[r2SCAN+D3(BJ)] Al2SiSe (space group I-42d) (remark: doubtful: it includes the strain energy of another functional's geometry): formation enthalpy = -0.3 eV/atom
[DFT-r2SCAN] Pb10TeSSe8 (space group P-1): formation enthalpy = -0.7 eV/atom